Crystal & Space group & Case & Theory & Maximum isomer shift difference Δδ between ⁵⁷Fe sites [mm/s] & Iron-57 quadrupolar splitting (QS) [mm/s] \\
\hline
Fe5Cs4Ge4Si3O24 & P-1, triclinic & element: Fe & r2SCAN & 0.40 & 0.82 \\